{"compound": "OH-terminated α-cristobalite SiO₂(101) with 4.9 single Si-OH groups per nm²", "system": "band of the C-H stretch of CH2 bonded to C and N (the lower in wavenumber of 2 such; one mode per cell) at the reacting site before the step O-Hf(NEtMe)(OH)2* + H2O → O-Hf(OH)3* + HNEtMe (earlier: Hf(NEtMe)4 binds at O-H and loses NEtMe as HNEtMe, then H2O replaces the grafted group's NEtMe with OH, releasing HNEtMe (twice)), cell covering 1.6 square nanometres", "method": "GGA-PBEsol", "remark": "such values missed their lab check in r2SCAN+rVV10", "harmonic wavenumber [cm⁻¹]": 2871}
{"compound": "La/F co-substituted polar orthorhombic Hf₀.₅Zr₀.₅O₂, La at 12.5% of the cation sublattice and F at 6.25% of the anion sublattice", "system": "fully relaxed Hf₁₄Zr₁₄La₄O₆₀F₄ supercell, one special quasi-random structure", "method": "HSE", "remark": "not checked against measurements", "computed energy band gap (counting any defect levels) [eV]": 5.7}
{"compound": "dissociation of adsorbed CH₂CCHC(CH₂)OH into adsorbed CH₂CCHC(CH₂)O and H on Ni/Si-terminated NiSi(010) (b < a < c setting)", "method": "harmonic transition-state theory on r2SCAN+rVV10//rev-vdW-DF2", "remark": "the same calculation in rev-vdW-DF2 missed its lab check on barriers", "log10 kf(200 °C) in s⁻¹": 8.1, "log10 kf(300 °C) in s⁻¹": 8.8, "log10 kf(400 °C) in s⁻¹": 9.3, "lg(k_rev/s⁻¹) at 300 °C, site-normalised, unit coverages": 0.3, "log₁₀ of the surface reaction probability per collision from the gas phase at 300 °C": 0.0}
{"compound": "rearranged form of amorphous InGaZnO4 with OH, then modified (added HF: 3.4 per nm²)", "system": "recoil ejection of ZnF from the surface, kick along the outward normal to the group ZnF as a whole with ligands that it shared with its neighbours, which has 3 Zn-O and 1 F-Zn bonds to the surface and whose Zn lies 1.29 Å below the highest atom, 1.16 nm² cell at 0 K", "method": "PBEsol on r2SCAN geometries", "remark": "not checked against measurements; a learned potential made the glass", "single-point removal energy of neutral ZnF with no geometry optimization [eV]": 7.52}
{"compound": "aqueous oxidation of the Si-Ge bond of Si(OH)2-Ge on an edge of a ten-atom cage cut from silicon and capped with H, as on a (100) face, with Si elsewhere (a cluster model of SiGe) by H2O2", "system": "3 extra explicit H2O, [etchant] = 1 M, multistep oxidation pathway", "method": "PBE0-D3(BJ)/SMD//B3LYP-D4", "remark": "this method missed its lab check; ωB97M-V's barriers for Ge and SiGe are far above those from measured etch rates", "Δ‡G at 25 °C (greatest increase from the reactants or any preceding local minimum) [kJ/mol]": 68.0, "decadic logarithm of the Eyring–Polanyi rate per bond in s⁻¹ at 25 °C with etchant at 1 mol dm⁻³": 0.9}
{"compound": "transition state for the protolysis reaction HfF₄ + CH₃CH(CH₃)OH → Hf(CH₃CH(CH₃)O)F₃ + HF in the gas phase", "system": "via the spin-singlet route", "method": "ωB97X-D3(BJ)", "interatomic distance R(H-F) of the incipient bond [Å]": 1.04, "Mayer bond order of the developing hydrogen–fluorine bond": 0.68}
{"compound": "reaction Co(acac)2(g) + 16 H2O(g) → Co(s) + 10 CO2(g) + 23 H2(g)", "system": "acac: acetylacetonate", "method": "rev-vdW-DF2", "remark": "this method missed its lab check, putting depositions too far uphill", "reaction energy (electronic) [eV]": 8.45, "reaction free energy at 200 °C with each gas at 1 bar [eV]": -4.22, "reaction free energy at 300 °C with each gas at 1 bar [eV]": -5.98, "reaction free energy at 400 °C with each gas at 1 bar [eV]": -7.81}
{"compound": "β-gallium(III) oxide", "system": "Zn–Mg complex (ZnGa–MgGa), charge -1, spin 1/2, on the Ga site with 4 O at a mean 1.84 Å and the Ga site with 6 O at a mean 2.00 Å, about C1 symmetry, nucleus: Mg with 6 O at 2.01 to 2.14 Å, part of the defect, 2.07 Å from the atom with the most spin", "method": "DD-PBE0 on HSE06 geometries", "²⁵Mg NQCC [MHz]": -4.11, "N↑ − N↓ in the atom's Voronoi cell [electrons]": -0.004}
{"compound": "amorphous Ga-Zn oxide (Ga:Zn = 1:1)", "system": "O atom (bonded to 2 Ga and 2 Zn; 3.15 Å from the defect) at interstitial H (charge -1; as H on metal; nearest metals Ga at 1.6 Å, Ga at 2.5 Å, Zn at 2.7 Å, Ga at 2.8 Å and Zn at 3.0 Å)", "method": "HSE06 on r2SCAN geometries", "remark": "such values missed their lab check; a learned potential made the glass; usually not the lowest form at this charge; includes a lasting rearrangement of the glass", "¹⁷O quadrupolar coupling constant C_Q [MHz]": -2.93}
{"compound": "Cd-doped rock-salt MgO (4 Cd replacing Mg in 16 formula units)", "system": "single SQS, zero stress, space group P1, pseudocubic axes with a ≤ b ≤ c", "method": "r2SCAN+rVV10", "remark": "not checked against measurements; includes local shifts around the defects", "mean polar off-centring of magnesium along the a axis [Å]": 0.001, "mean Mg polar displacement along the b axis [Å]": 0.000, "average Mg polar off-centering along c [Å]": 0.000, "ionic dipole moment per unit volume from formal charges [μC/cm²]": 0.1}
{"compound": "subsurface interstitial H under the Si/Ti-terminated TiSi(210) surface", "system": "axes b < c < a, the most weakly bound atom of an adsorbed layer of 10.3 H atoms/nm² (10 per cell), with the others left on the surface, most stable site up to 2.15 Å deep", "method": "RPBE on rescaled rev-vdW-DF2 geometries", "remark": "the same calculation in rev-vdW-DF2 missed its lab check on pure metals", "energy with respect to surface-adsorbed H [eV]": 0.05}
{"compound": "amorphous ternary oxide containing indium and gallium in a mole ratio of 1 to 2", "system": "O atom (bonded to 2 In and 2 Ga; 3.96 Å from the defect) at an O vacancy holding one H (charge -1; as H on metal; the missing O was bonded to 1 In and 2 Ga; nearest metals Ga at 1.6 Å, In at 1.7 Å, Ga at 2.1 Å, Ga at 3.2 Å and Ga at 3.8 Å)", "method": "HSE06 on r2SCAN geometries", "remark": "such values missed their lab check; a learned potential made the glass; metals trap two of the electrons, and in HSE06 such forms are almost never as stable as charge +1", "¹⁷O quadrupolar coupling constant C_Q [MHz]": -4.00}
{"compound": "HZO", "space_group": "Pc, monoclinic", "system": "Si–Mg complex (SiHf–MgHf), polar orthorhombic phase, Hf and Zr in alternate (001) planes, charge -1, spin 1/2, about C1 symmetry, nucleus: O with 2 Hf at 2.08 to 2.15 Å, 1 Zr at 2.20 Å and 1 O at 2.34 Å, 2.34 Å from the atom with the most spin", "method": "HSE", "remark": "this charge is never the stable one", "isotropic part of the ¹⁷O hyperfine tensor [MHz]": -41.7, "anisotropic ¹⁷O hyperfine coupling constant b (A∥ = a + 2b) [MHz]": -35.7, "quadrupolar coupling constant χ of oxygen-17 [MHz]": -2.10, "η_EFG": 0.34, "N↑ − N↓ in the atom's Voronoi cell [electrons]": 0.211, "PAW-sphere s spin population of the atom [electrons]": 0.007}
{"compound": "lutetium–rhenium neutral-atom pair in isolation", "system": "lowest-energy state found, zero impact parameter, as a function of c.m. collision energy", "method": "scalar-relativistic LDA", "remark": "not checked against measurements; lacks spin-orbit coupling, which matters here", "apsis of the collision at 1 eV [Å]": 1.767, "apsis of the collision at 3 eV [Å]": 1.704, "apsis of the collision at 10 eV [Å]": 1.569, "apsis of the collision at 30 eV [Å]": 1.398, "apsis of the collision at 100 eV [Å]": 1.177}
{"compound": "NbAl3", "space_group": "I4/mmm", "system": "Sn migration by the vacancy mechanism, on Al's site, paired with a vacancy of Al", "method": "r²SCAN", "net atomic charge of Sn from Bader analysis, lowest-energy state [e]": -1.15, "Sn magnetic moment in the lowest-energy configuration [μ_B]": 0, "defect relaxation volume in the ground state [Å^3]": 3.4, "d_min(Sn-Al) in the lowest-energy configuration [Å]": 2.74, "d_min(Sn-Nb) in the lowest-energy configuration [Å]": 2.86}
{"compound": "amorphous ternary oxide containing indium and gallium in a mole ratio of 1 to 1", "system": "O atom (bonded to 3 In and 1 Ga; 3.17 Å from the defect) at an O vacancy holding one H (charge +1; as H on metal; the missing O was bonded to 2 In and 2 Ga; nearest metals Ga at 1.6 Å, In at 2.2 Å, In at 2.3 Å, Ga at 2.6 Å and Ga at 3.6 Å)", "method": "r²SCAN", "remark": "not checked against measurements; a learned potential made the glass; without the cell's charged background, about 0.2 eV higher per unit of positive charge; with the core hole its sign may differ", "initial-state chemical shift of the O 1s binding energy from its mean in the defect-free film [eV]": -0.17, "initial-state oxygen 1s core-electron binding energy minus that of the same atom without the defect [eV]": 0.09}
{"compound": "3C-SiC", "space_group": "F-43m", "system": "As on Si's site next to a vacancy of Si, in the lowest form on its migration path", "method": "HSE", "remark": "a rival form or path lies close; not checked against measurements", "lowest eigenvalue of the elastic dipole tensor in charge state 0 (positive for lattice expansion) [eV]": -28.9, "intermediate eigenvalue of the elastic dipole tensor in charge state 0 (positive for lattice expansion) [eV]": -3.3, "P1 in the 0 charge state (elastic dipole principal values ordered P1 ≥ P2 ≥ P3, positive for dilatation of the crystal) [eV]": 5.5}
{"compound": "transition state of the gas-phase abstraction Cu(hfac)(cod) + H → Cu(cyclo[CH2CH2CHCHCH2CHCHCH])(hfac) + H2", "system": "doublet path; cod: 1,5-cyclooctadiene, hfac: hexafluoroacetylacetonate", "method": "ωB97X-D3(BJ)", "C···H separation in the bond undergoing cleavage [Å]": 1.27, "Mayer bond index of the breaking C···H bond": 0.58, "H–H bond-forming distance [Å]": 1.03, "Mayer BO (H-H, forming)": 0.40}
{"compound": "GaF₃(011̄2) plus one GaF₃ unit", "system": "ligand transfer F* + HCl → Cl* + HF, which hands Cl to the added Ga atom (originally bonded to 6 F), simulation cell with a 2.01 nm² cross-section parallel to the surface", "method": "r2SCAN+rVV10", "remark": "not checked against measurements", "adsorption energy before reaction (negative if bound) [eV]": -0.29, "reaction energy from the separated reactants to the separated products, in the surface's lowest form found [eV]": -0.31}
{"compound": "m-hafnia", "system": "W–La complex (WHf–LaHf), charge -2, spin 3/2, about C1 symmetry, nucleus: Hf with 7 O at 2.03 to 2.27 Å, 3.35 Å from the atom with the most spin", "method": "DD-PBE0 on HSE06 geometries", "N↑ − N↓ in the atom's Voronoi cell [electrons]": 0.011}
{"compound": "W atom dissolved interstitially in amorphous Ti₃₇Al₂₇C₃₆", "system": "inserted into the largest voids, then relaxed, average over sites", "method": "RPBE on r2SCAN geometries", "remark": "the same calculation in r2SCAN missed its lab check; a learned potential made the glass; an estimate, as the glass settled further at some sites; other atoms move most in some hops; single hops understate the barrier to diffusion", "saddle-point solution energy of the lowest-barrier hop vs. bulk W [eV]": 2.22}
{"compound": "ditungsten carbide", "space_group": "P3̄1m, trigonal", "system": "Nb diffusing interstitially", "method": "RPBE on r2SCAN geometries", "remark": "not checked against measurements", "Em along [001] [eV]": 1.58, "migration energy for three-dimensional diffusion [eV]": 1.60, "solution energy at the highest saddle point, relative to bulk Nb [eV]": 6.91, "ΔE (true interstitial − most stable form, on a host atom's site) [eV]": 0.53, "migration barrier for purely interstitial diffusion, without occupying a host lattice site [eV]": 1.07}
{"compound": "magnesium oxide", "system": "substitutional Ti impurity at the Mg site (TiMg), charge +1, spin 1/2, about D4h symmetry, nucleus: O with 6 Mg at 2.08 to 2.11 Å, 4.7 Å from the atom with the most spin, mean of 8 alike", "method": "HSE", "smallest-magnitude principal value of the ¹⁷O hyperfine tensor [MHz]": -0.25, "¹⁷O principal hyperfine coupling constant (middle by magnitude) [MHz]": -0.26, "¹⁷O HFC principal value Aii (greatest in magnitude) [MHz]": -0.76, "core-polarization contribution to the ¹⁷O isotropic hyperfine coupling constant [MHz]": 0.05}
{"compound": "surface obtained by adding 7.1 F atoms per nm² to bare W(110)", "system": "recoil ejection of WF2 from the surface, outward normal recoil on the WF₂ moiety as a whole, bridging ligands shared with neighbours included, surface coordination 10 W-W/3 F-W, W 1.55 Å down from the highest atom, 0.85 nm² surface cell, 0 K, 12.25 eV, one trajectory", "method": "r2SCAN molecular dynamics", "magnetic moment summed over the atomic spheres of the WF₂ at 16.32 fs [μ_B]": 0.00, "magnetic moment summed over the atomic spheres of the WF₂ at 33.66 fs [μ_B]": 0.00, "magnetic moment summed over the atomic spheres of the WF₂ at 54.76 fs [μ_B]": 1.70, "magnetic moment summed over the atomic spheres of the WF₂ at 79.75 fs [μ_B]": 2.34, "magnetic moment summed over the atomic spheres of the WF₂ at 108.87 fs [μ_B]": 2.90, "magnetic moment summed over the atomic spheres of the WF₂ at 141.99 fs [μ_B]": 3.33}